First-principles data

With DFT-r2SCAN, we obtain for an O atom (bonded to 1 In, 1 Ga and 1 Zn; 2.13 Å from the defect) at interstitial H (charge +1; as a hydroxyl; nearest metals Zn at 2.4 Å, In at 2.7 Å, In at 2.7 Å, Zn at 2.9 Å and Zn at 3.0 Å) in amorphous In-Ga-Zn-O (In:Ga:Zn = 2:1:3) (remark: not checked against measurements; a learned potential made the glass; without the cell's charged background, about 0.2 eV higher per unit of positive charge; with the core hole its sign may differ) an initial-state O 1s binding-energy shift (relative to its element's mean in the defect-free film) of 0.22 eV and an initial-state O 1s binding-energy shift (relative to the same atom without the defect) of 0.26 eV.
With DFT-HSE06, we obtain for a N atom occupying an O lattice site in ordered Hf0.5Zr0.5O2 (Pc) (2Hf+1Zr-coordinated O site (mean 2.11 Å), net spin polarization 0 μB in the +1 charge state and 1 μB in the 0 charge state) (remark: one charge is never the lowest (negative U)) a transition level above valence band (+1/0) of 1.89 eV and a transition level below conduction band (+1/0) of 3.73 eV.
With ωB97M-V//ωB97X-D3(BJ), we obtain for gaseous PdMe2(PMe3)⁺ (rearranged, cation of: dimethyl(trimethylphosphine)palladium) a ground-state spin multiplicity of 2.
With PBEsol ΔSCF on r2SCAN+rVV10 geometries, we obtain for a surface Ni atom (bonded to H and 9 Ni, and to S of the adsorbate; 0.1 Å above the adsorbate-free surface's top heavy atom) beside reacted EtSH (split into C2H5S (on Ni) and H (on Ni)) on uncovered (111) face of nickel (coverage = 1.20/nm2) (remark: its lab check passed, but had no case like this; its calibration, in a metal, may not carry over; other products may be lower; about the mean of a spin-split line) a core-level Ni 2p3/2 binding energy (from the Fermi level, calibrated to one measured line) of 852.35 eV.
With DFT-r2SCAN, we obtain for N on S's site next to W on Mo's site in 2H-MoS2 (P63/mmc) (2H polytype, at the measured lattice, charge 0, Cs symmetry, local vibrational mode: the 2nd highest of 3) an isotope shift of the harmonic wavenumber (¹⁵N in place of ¹⁴N at the defect's N) of -17.7 cm-1.
With DFT-r2SCAN, we obtain for an O vacancy near the interface of amorphous SiO2 on amorphous InGaZnO4 (model 2) (5.7 Å into the amorphous SiO2 from interface 2, at a site bonded to 2 Si) (remark: one site in one model; one charge is only metastable; a lower state of another sort isn't counted; not converged with the cell's size; the same calculation in HSE06 missed its lab check) a transition level above valence band of amorphous InGaZnO4 (+2/+1) of 1.81 eV.
Calculations on an In atom (bonded to 6 O; 2.93 Å from the defect) at interstitial H (charge -1; as a hydroxyl; nearest metals Ga at 2.5 Å, In at 2.5 Å, In at 2.9 Å, In at 2.9 Å and Ga at 2.9 Å) in a-InGaO (In:Ga = 2:1) with DFT-r2SCAN (remark: such values missed their lab check, which had only other elements; a learned potential made the glass; metals trap two of the electrons, and in HSE06 such forms are almost never as stable as charge +1; includes a lasting rearrangement of the glass) yield a quadrupole coupling C_Q of ¹¹⁵In of 263 MHz and a field-gradient asymmetry η of 0.67.
Calculations on SiH2I2(ads) → SiH2I(ads) + I(ads) over F-precovered (12.3 per nm²) Ru/Si-terminated RuSi(110) of the CsCl type (A = 0.97 nm²) with harmonic transition-state theory on RPBE//rev-vdW-DF2 (remark: the layer has a lower arrangement that the search missed; the surface itself rearranges; counts from the reactant's rearranged layer; the top may be too high, as its layer is in a higher form than the reactant's; may include a further rebuilding of the surface; only an estimate, as no saddle converged; further bonds break past the saddle) yield a log10 of the reaction probability per collision from the gas (300 °C, if the layer doesn't block it) of -29.3.
With DFT-HSE06, we obtain for an Ag atom occupying a Zn lattice site in zinc blende ZnS (net magnetization 2 μB (q = +1), 1 μB (q = 0)) (remark: from an extrapolated curve; such values missed their lab check) a relaxation energy (charge +1, from the geometry of charge 0) of 0.16 eV and a Huang Rhys factor (charge +1, from the geometry of charge 0) of 8.5.
With harmonic transition-state theory on rev-vdW-DF2, we obtain for the dissociation of Ru(CH3C(CH2)CH3)Cl3* into RuCl3* and CH3C(CH2)CH3* on Al/Ru-terminated RuAl(110) (remark: this method missed its lab check on barriers; the barrier may be far too high, as the path may not begin at the reactant's lowest pose) a log10 of the forward rate constant in s⁻¹ (200 °C) of 9.4, a log10 of the forward rate constant in s⁻¹ (300 °C) of 10.1, a log10 of the forward rate constant in s⁻¹ (400 °C) of 10.7 and a log10 of the backward rate constant in s⁻¹ (300 °C, per site at unit coverages) of 9.9.
Calculations on the gas-phase oxidative addition Ir(Me-amd)(CO) + H2 → IrH2(Me-amd)(CO) (Me-amd: N,N'-dimethylacetamidinate) with r2SCAN-D4//ωB97X-D3(BJ) (remark: the same calculation in ωB97M-V missed its lab check on activation energies; a lower saddle may exist) yield a transition-state enthalpy at 298 K (relative to the separated reactants, singlet path, step 2 of 2) of -119.1 kJ/mol.
With DFT-r2SCAN, we obtain for a La atom occupying a Zr lattice site next to a Nb atom occupying a Zr lattice site in m-ZrO2 (ground-state structure at each charge state q) (remark: the pair may not be bound; the supercell may bias an open shell's anisotropy; not checked against measurements) a slope of the formation energy with tensile biaxial strain in the (001) plane (charge -2, Fermi level at the valence band top) of -303 meV/% and a slope of the formation energy with tensile strain under uniaxial stress along [100] (charge -2, Fermi level at the valence band top) of -156 meV/%.
With PBE0-D3(BJ)/SMD//B3LYP-D4, we obtain for Si–O bond cleavage in water of the SiON model cluster Si(NH2)(OH)2–OSiH3 by F⁻ accompanied by NH4⁺ (explicit solvation by 3 extra waters, 1 molar etchant in preassociated form, associative channel) (remark: this method missed its lab check) a Gibbs energy barrier at 25 °C (largest rise from the reactants or any minimum reached first) of 55.0 kJ/mol and a log10 of the Eyring rate per bond in s⁻¹ (25 °C, 1 mol/L of preassociated etchant) of 3.2.
With DFT-r2SCAN, we obtain for an O atom (bonded to 3 In and 1 Zn; 3.08 Å from the defect) at an O vacancy (charge 0; the missing O was bonded to 1 In and 2 Zn; nearest metals Zn at 1.7 Å, In at 1.8 Å, Zn at 2.4 Å, In at 3.5 Å and In at 3.5 Å) in amorphous In-Zn oxide (In:Zn = 2:1) (remark: such values missed their lab check; a learned potential made the glass; includes a lasting rearrangement of the glass) a quadrupole coupling C_Q of ¹⁷O of 3.50 MHz and a field-gradient asymmetry η of 0.48.
With DFT-r2SCAN, we obtain for an In atom (bonded to 6 O; 3.50 Å from the defect) at an O vacancy (charge +2; the missing O was bonded to 1 In and 2 Ga; nearest metals Ga at 2.1 Å, In at 2.1 Å, Ga at 2.6 Å, Ga at 3.0 Å and In at 3.5 Å) in amorphous In-Ga-Zn-O (In:Ga:Zn = 1:4:1) (remark: not checked against measurements; a learned potential made the glass; without the cell's charged background, about 0.2 eV higher per unit of positive charge; with the core hole its sign may differ) an initial-state In 1s binding-energy shift (relative to its element's mean in the defect-free film) of -0.25 eV and an initial-state In 1s binding-energy shift (relative to the same atom without the defect) of 0.01 eV.
With optB86b-vdW on r2SCAN geometries, we obtain for Ta diffusion via vacancies in IrO2 (P42/mnm) (substituting for Ir, as a complex with a vacant Ir site) (remark: not checked against measurements; a lower path may be missing; activation energies built on it missed their lab check) a migration barrier (along [001]) of 5.26 eV, a upper bound on the migration barrier (in all three dimensions) of 5.34 eV and a top of the highest hop in which the guest moves (above the lowest guest-vacancy pair) of 3.36 eV.
Calculations on the gas-phase dissociation AlMe2(NHtBu) → AlMe(NHtBu) + CH3 with CCSD(T)//ωB97X-D3(BJ) (remark: not checked against measurements) yield a bond dissociation energy at 0 K of 3.55 eV.
Calculations on Be on Al's site next to Li on Al's site in wurtzite AlN (P63mc) (charge -1, spin 1, about C1 symmetry, nucleus: Al with 4 N at 1.87 to 1.91 Å, 4.64 Å from the atom with the most spin) with r2SCAN on HSE06 geometries (remark: the isotropic part lacks core polarization) yield an isotropic ²⁷Al hyperfine coupling a of -12.5 MHz and an axial ²⁷Al hyperfine coupling b (A∥ = a + 2b) of 0.39 MHz.
Calculations on the aqueous cleavage of the Ge-Si bond of Ge(OH)F2-SiH3 (a cluster model of SiGe) by water (3 further explicit waters, in pure water, associative path) with ωB97M-V/C-PCM//B3LYP-D4 (remark: this method missed its lab check) yield a Gibbs energy of the reactant complex relative to the separated reactants (25 °C) of 8.9 kJ/mol, a Gibbs energy of the first transition state relative to the separated reactants (Ge-O forms and H transfer, 25 °C) of 52.5 kJ/mol, a Gibbs energy of the intermediate relative to the separated reactants (adduct, 25 °C) of 28.3 kJ/mol, a Gibbs energy of the second transition state relative to the separated reactants (Ge-Si breaks and H transfer, 25 °C) of 198.0 kJ/mol and a Gibbs energy of the product complex relative to the separated reactants (25 °C) of 16.7 kJ/mol.
Calculations on the etch step HF(g) → F (on 1 W) + H (on 1 O) (HF splitting its H-F bond, starting over W and O) on bare (001) surface of monoclinic WO3 (cell area 1.08 nm²) with rev-vdW-DF2//r2SCAN+rVV10 (remark: not checked against measurements; the product is barely a minimum) yield a reverse barrier of 0.00 eV.
Calculations on a vacant In site next to a H interstitial defect in cubic InP (F-43m) (charge -1, spin 1/2, about Cs symmetry, nucleus: P with 3 In at 2.51 to 2.53 Å, 4.04 Å from the atom with the most spin, mean of 2 alike) with DD-PBE0 on HSE06 geometries (remark: the isotropic part lacks core polarization) yield an isotropic ³¹P hyperfine coupling a of 58.5 MHz and an axial ³¹P hyperfine coupling b (A∥ = a + 2b) of 8.80 MHz.
With r2SCAN+rVV10, we obtain for an MFM capacitor at V = 0 (film: Pca21 Hf0.5Zr0.5O2 (001), both electrodes: TiN (111) with Ti termination) (8 cation planes thick, ordered alloy, rock-salt TiN strained to fit the film, abrupt single-domain model, polarization counted from cubic fluorite, with Ru in place of the metal of the electrode's first plane at its top interface, polarized away from the top interface, planes counted from the interface that the polarization points away from) (remark: not checked against measurements; the film became distorted at an interface) a mean cation Bader charge in cation plane 1 of 2.49 e, a mean cation Bader charge in cation plane 2 of 2.67 e, a mean cation Bader charge in cation plane 3 of 2.67 e, a mean cation Bader charge in cation plane 4 of 2.67 e, a mean cation Bader charge in cation plane 5 of 2.67 e and a mean cation Bader charge in cation plane 6 of 2.64 e.
With DFT-HSE06, we obtain for Ag adatom on free-standing monolayer InSe (remark: such values missed their lab check) a transition level above valence band (+1/0) of 1.75 eV, a transition level below conduction band (+1/0) of 0.51 eV, a transition level relative to the vacuum level (+1/0) of -4.68 eV, a transition level above valence band (0/-1) of 2.39 eV, a transition level below conduction band (0/-1) of -0.12 eV and a transition level relative to the vacuum level (0/-1) of -4.04 eV.
With DFT-PBEsol, we obtain for Nb- and N-doped o-ZrO2 (Pca2₁), Nb on 6.25% of cation sites and N on 3.12% of anion sites (fully relaxed at zero stress, one Zr30Nb2O62N2 special quasirandom structure, uniform switching path that exchanges the polar and spacer layers) (remark: not checked against measurements) an energy of the reversed state relative to the start, with the dopants left in place of 5.4 meV per formula unit and a spontaneous polarization (half the charge switched along c) of 55.3 μC/cm².